DFT results

Crystal & Symmetry & System & Theory & Remark & Result \\
\hline
tetragonal CuAl2 (copper dialuminide) & I4/mcm & randomly distributed substitutional Si on Al sites, mean over directions with stationary atoms, defect-to-lattice-site ratio 2.9:100, or 4% of the aluminum positions & PBEsol + Kubo-Greenwood & the extrapolation to zero broadening is over 20% unsure; may be somewhat high, as the method gives the perfect crystal a resistivity too & residual resistivity 4.4 μΩ cm; residual resistivity per defect concentration 1.5 μΩ cm per % of sites \\
tetragonal Al3Zr (zirconium trialuminide) & I4/mmm & random distribution of interstitial fluorine, D0₂₃-type, 5.8 for every 100 host lattice sites, no phonons, directionally averaged & PBEsol + Kubo-Greenwood & not checked against measurements & residual resistivity 93.2 μΩ cm; residual resistivity per defect concentration 16 μΩ cm per % of sites \\
orthorhombic RhSi (rhodium silicide) & Pnma & disorder due to antisite defects, S_LRO = 0.50, versus 1 for the ordered crystal and 0 for random site occupancy, static ions, orientational average & PBEsol + Kubo-Greenwood & not checked against measurements; the lattice partly rebuilt itself on relaxing; a cell changed shape, which a film might not allow; not fully relaxed & residual resistivity 250 μΩ cm \\
Rh & Fm-3m & randomly placed Ti atoms on Rh sites, 5.8 per 100 lattice sites, atoms at rest, averaged over directions & LDA + Kubo-Greenwood on PBEsol geometries & - & residual resistivity 15.8 μΩ cm; residual resistivity per defect concentration 2.7 μΩ cm per % of sites \\